[r²SCAN] Zr3PdS (Cmcm): imaginary dielectric function ε_2 (interband only) at 0.5 eV = 64, imaginary dielectric function ε_2 (interband only) at 0.75 eV = 42, imaginary dielectric function ε_2 (interband only) at 1 eV = 31, imaginary dielectric function ε_2 (interband only) at 1.25 eV = 34, imaginary dielectric function ε_2 (interband only) at 1.5 eV = 30, imaginary dielectric function ε_2 (interband only) at 2 eV = 20
[r²SCAN] Hf₃Rh₄Zn (P4/mmm, no. 123): imaginary dielectric function ε_2 (interband only) at 0.5 eV = 53, imaginary dielectric function ε_2 (interband only) at 0.75 eV = 35, imaginary dielectric function ε_2 (interband only) at 1 eV = 22, imaginary dielectric function ε_2 (interband only) at 1.25 eV = 19, imaginary dielectric function ε_2 (interband only) at 1.5 eV = 15, imaginary dielectric function ε_2 (interband only) at 2 eV = 10
[r²SCAN] Mg₃ZrPt₄ (Pmma, no. 51): imaginary dielectric function ε_2 (interband only) at 3 eV = 12, imaginary dielectric function ε_2 (interband only) at 5 eV = 6.9
[r²SCAN] MgRuGe (Pnma, no. 62): imaginary dielectric function ε_2 (interband only) at 0.5 eV = 41, imaginary dielectric function ε_2 (interband only) at 0.75 eV = 42, imaginary dielectric function ε_2 (interband only) at 1 eV = 34, imaginary dielectric function ε_2 (interband only) at 1.25 eV = 34, imaginary dielectric function ε_2 (interband only) at 1.5 eV = 25, imaginary dielectric function ε_2 (interband only) at 2 eV = 18
[r²SCAN] BaMgPdSn₂ (I4̄m2, no. 119): imaginary dielectric function ε_2 (interband only) at 0.5 eV = 33, imaginary dielectric function ε_2 (interband only) at 0.75 eV = 21, imaginary dielectric function ε_2 (interband only) at 1 eV = 12, imaginary dielectric function ε_2 (interband only) at 1.25 eV = 7.9, imaginary dielectric function ε_2 (interband only) at 1.5 eV = 11, imaginary dielectric function ε_2 (interband only) at 2 eV = 15
[r²SCAN] YZr₅N₆ (C2/m, no. 12): imaginary dielectric function ε_2 (interband only) at 0.5 eV = 58, imaginary dielectric function ε_2 (interband only) at 0.75 eV = 13, imaginary dielectric function ε_2 (interband only) at 1 eV = 5.0, imaginary dielectric function ε_2 (interband only) at 1.25 eV = 2.4, imaginary dielectric function ε_2 (interband only) at 1.5 eV = 1.4, imaginary dielectric function ε_2 (interband only) at 2 eV = 0.58
[r²SCAN] Ca3Ir2Zn9 (Immm): imaginary dielectric function ε_2 (interband only) at 3 eV = 8.7, imaginary dielectric function ε_2 (interband only) at 5 eV = 4.6
[r²SCAN+rVV10] BaPdZrSe₃ (P2₁/m, no. 11): imaginary dielectric function ε_2 (interband only) at 0.5 eV = 0.43, imaginary dielectric function ε_2 (interband only) at 0.75 eV = 0.56, imaginary dielectric function ε_2 (interband only) at 1 eV = 1.5, imaginary dielectric function ε_2 (interband only) at 1.25 eV = 1.7, imaginary dielectric function ε_2 (interband only) at 1.5 eV = 3.3, imaginary dielectric function ε_2 (interband only) at 2 eV = 5.6
[r²SCAN] Y5Pd4Ga (P4/mmm): imaginary dielectric function ε_2 (interband only) at 3 eV = 6.6, imaginary dielectric function ε_2 (interband only) at 5 eV = 9.5
[r²SCAN] Ca₂RhZn₃ (P6₃/mmc, no. 194): imaginary dielectric function ε_2 (interband only) at 3 eV = 9.2, imaginary dielectric function ε_2 (interband only) at 5 eV = 3.9
[r²SCAN] Pd₄Cu₅Al (P1̄, no. 2): imaginary dielectric function ε_2 (interband only) at 0.5 eV = 44, imaginary dielectric function ε_2 (interband only) at 0.75 eV = 17, imaginary dielectric function ε_2 (interband only) at 1 eV = 19, imaginary dielectric function ε_2 (interband only) at 1.25 eV = 25, imaginary dielectric function ε_2 (interband only) at 1.5 eV = 24, imaginary dielectric function ε_2 (interband only) at 2 eV = 17
[r²SCAN] CeCr₂Al₂₀ (Fd3̄m, no. 227): imaginary dielectric function ε_2 (interband only) at 3 eV = 19, imaginary dielectric function ε_2 (interband only) at 5 eV = 7.8
[r²SCAN] Mg2InGa (Fm-3m): imaginary dielectric function ε_2 (interband only) at 0.5 eV = 146, imaginary dielectric function ε_2 (interband only) at 0.75 eV = 36, imaginary dielectric function ε_2 (interband only) at 1 eV = 14, imaginary dielectric function ε_2 (interband only) at 1.25 eV = 6.5, imaginary dielectric function ε_2 (interband only) at 1.5 eV = 3.5, imaginary dielectric function ε_2 (interband only) at 2 eV = 1.7
[r²SCAN] VFeIrZn (F4̄3m, no. 216): imaginary dielectric function ε_2 (interband only) at 3 eV = 17, imaginary dielectric function ε_2 (interband only) at 5 eV = 9.8
[r²SCAN] PtAg₃Au₄ (Immm, no. 71): imaginary dielectric function ε_2 (interband only) at 0.5 eV = 62, imaginary dielectric function ε_2 (interband only) at 0.75 eV = 49, imaginary dielectric function ε_2 (interband only) at 1 eV = 25, imaginary dielectric function ε_2 (interband only) at 1.25 eV = 15, imaginary dielectric function ε_2 (interband only) at 1.5 eV = 12, imaginary dielectric function ε_2 (interband only) at 2 eV = 9.8
[r²SCAN] SrCu₇Zn₅ (Imm2, no. 44): imaginary dielectric function ε_2 (interband only) at 0.5 eV = 108, imaginary dielectric function ε_2 (interband only) at 0.75 eV = 58, imaginary dielectric function ε_2 (interband only) at 1 eV = 50, imaginary dielectric function ε_2 (interband only) at 1.25 eV = 41, imaginary dielectric function ε_2 (interband only) at 1.5 eV = 25, imaginary dielectric function ε_2 (interband only) at 2 eV = 11
[r²SCAN] NiGeTe (Pmn2₁, no. 31): imaginary dielectric function ε_2 (interband only) at 0.5 eV = 17, imaginary dielectric function ε_2 (interband only) at 0.75 eV = 17, imaginary dielectric function ε_2 (interband only) at 1 eV = 20, imaginary dielectric function ε_2 (interband only) at 1.25 eV = 33, imaginary dielectric function ε_2 (interband only) at 1.5 eV = 32, imaginary dielectric function ε_2 (interband only) at 2 eV = 34
[r²SCAN] Ca₃Au₂Sn₄ (C2/m, no. 12): imaginary dielectric function ε_2 (interband only) at 0.5 eV = 54, imaginary dielectric function ε_2 (interband only) at 0.75 eV = 27, imaginary dielectric function ε_2 (interband only) at 1 eV = 22, imaginary dielectric function ε_2 (interband only) at 1.25 eV = 22, imaginary dielectric function ε_2 (interband only) at 1.5 eV = 27, imaginary dielectric function ε_2 (interband only) at 2 eV = 26
[r²SCAN+rVV10] Ca₃Cu₂ (Cmc2₁, no. 36): imaginary dielectric function ε_2 (interband only) at 0.5 eV = 107, imaginary dielectric function ε_2 (interband only) at 0.75 eV = 51, imaginary dielectric function ε_2 (interband only) at 1 eV = 26, imaginary dielectric function ε_2 (interband only) at 1.25 eV = 17, imaginary dielectric function ε_2 (interband only) at 1.5 eV = 12, imaginary dielectric function ε_2 (interband only) at 2 eV = 6.0
[r²SCAN] Pd₃AgTe (P2₁/m, no. 11): imaginary dielectric function ε_2 (interband only) at 3 eV = 11, imaginary dielectric function ε_2 (interband only) at 5 eV = 6.7
[r²SCAN] MgIr₄Al₃ (P4/mmm, no. 123): imaginary dielectric function ε_2 (interband only) at 3 eV = 12, imaginary dielectric function ε_2 (interband only) at 5 eV = 7.4
[r²SCAN] Y₄Rh₂Ag (R3̄m, no. 166): imaginary dielectric function ε_2 (interband only) at 0.5 eV = 45, imaginary dielectric function ε_2 (interband only) at 0.75 eV = 29, imaginary dielectric function ε_2 (interband only) at 1 eV = 23, imaginary dielectric function ε_2 (interband only) at 1.25 eV = 20, imaginary dielectric function ε_2 (interband only) at 1.5 eV = 18, imaginary dielectric function ε_2 (interband only) at 2 eV = 11
[r²SCAN] Mo3B2 (Immm): imaginary dielectric function ε_2 (interband only) at 3 eV = 20, imaginary dielectric function ε_2 (interband only) at 5 eV = 15
[r²SCAN] Sc₃RhGa₃Ge₂ (P6̄2m, no. 189): imaginary dielectric function ε_2 (interband only) at 3 eV = 19, imaginary dielectric function ε_2 (interband only) at 5 eV = 10
[r²SCAN] LaRhGe2Si (I4mm): imaginary dielectric function ε_2 (interband only) at 3 eV = 16, imaginary dielectric function ε_2 (interband only) at 5 eV = 9.5
[r²SCAN] HfZrZn (Fmmm): imaginary dielectric function ε_2 (interband only) at 3 eV = 14, imaginary dielectric function ε_2 (interband only) at 5 eV = 7.2
[r²SCAN] Li₄AgAl (Immm, no. 71): imaginary dielectric function ε_2 (interband only) at 0.5 eV = 57, imaginary dielectric function ε_2 (interband only) at 0.75 eV = 65, imaginary dielectric function ε_2 (interband only) at 1 eV = 36, imaginary dielectric function ε_2 (interband only) at 1.25 eV = 18, imaginary dielectric function ε_2 (interband only) at 1.5 eV = 12, imaginary dielectric function ε_2 (interband only) at 2 eV = 7.9
[r²SCAN] Ni₃RuSi₂ (Pmc2₁, no. 26): imaginary dielectric function ε_2 (interband only) at 3 eV = 15, imaginary dielectric function ε_2 (interband only) at 5 eV = 8.4
[r²SCAN] Mn4Co3Ni (P4/mmm): imaginary dielectric function ε_2 (interband only) at 0.5 eV = 54, imaginary dielectric function ε_2 (interband only) at 0.75 eV = 37, imaginary dielectric function ε_2 (interband only) at 1 eV = 24, imaginary dielectric function ε_2 (interband only) at 1.25 eV = 19, imaginary dielectric function ε_2 (interband only) at 1.5 eV = 18, imaginary dielectric function ε_2 (interband only) at 2 eV = 17
[r²SCAN] Rh₂AuSn₂ (P4/mbm, no. 127): imaginary dielectric function ε_2 (interband only) at 3 eV = 13, imaginary dielectric function ε_2 (interband only) at 5 eV = 11
[r²SCAN] MoNi₅Cu₂ (I4/mmm, no. 139): imaginary dielectric function ε_2 (interband only) at 3 eV = 17, imaginary dielectric function ε_2 (interband only) at 5 eV = 6.0
[r²SCAN] CaC2-type LuC₂ (I4/mmm, no. 139): imaginary dielectric function ε_2 (interband only) at 3 eV = 0.08, imaginary dielectric function ε_2 (interband only) at 5 eV = 3.0